According to SevenNet-l3i5 (machine-learned potential), hexagonal Na3Sb (remark: without LO-TO splitting) has a top zone-centre optical mode of 181 1/cm.

According to PET-OMat-S+D3(BJ) (machine-learned potential), GeSSe [P63mc] (remark: without LO-TO splitting) has a top zone-centre optical mode of 353 1/cm.

According to PET-OMAD-S (machine-learned potential), monoclinic SnGe10Si [Pm] (remark: without LO-TO splitting) has a top zone-centre optical mode of 370 1/cm.

According to PBEsol, a sheet of TaSe2 (ε_xx = +1.5%, other strain components zero, x ∥ shortest lattice vector) (remark: without LO-TO splitting) has a top zone-centre optical mode of 255 1/cm.

According to RPBE, trigonal PbSn2SSe2 [P-3m1] (-3.6% isotropic strain within the (11-20) plane) (remark: without LO-TO splitting) has a top zone-centre optical mode of 207 1/cm.

At the PET-OMAD-S (machine-learned potential) level, tetragonal Na4AsBr [I4/mmm] (-1% isotropic strain within the (001) plane) (remark: without LO-TO splitting) shows a top zone-centre optical mode of 206 1/cm.

According to MACE-MPA-0 (machine-learned potential), trigonal Co5Pd3SiGe3 [P3m1] (remark: without LO-TO splitting) has a top zone-centre optical mode of 302 1/cm.

According to r²SCAN, tetragonal SnSi2 [I-4m2] (+1.6% isotropic strain within the (110) plane) (remark: without LO-TO splitting) has a top zone-centre optical mode of 437 1/cm.

At the PBEsol level, monoclinic Al4PAs3 [Cm] (-1.5% isotropic strain within the (001) plane) (remark: without LO-TO splitting) shows a top zone-centre optical mode of 415 1/cm.

At the PBE+D3(BJ) level, trigonal W2S3Se [P-3m1] (+1.2% isotropic strain within the (0001) plane) (remark: without LO-TO splitting) shows a top zone-centre optical mode of 427 1/cm.

At the GFN1-xTB (tight binding) level, monoclinic SnSi5N8 [Pm] (remark: without LO-TO splitting) shows a top zone-centre optical mode of 931 1/cm.

At the LDA level, trigonal GaAl2P3 [P3m1] (remark: without LO-TO splitting) shows a top zone-centre optical mode of 448 1/cm.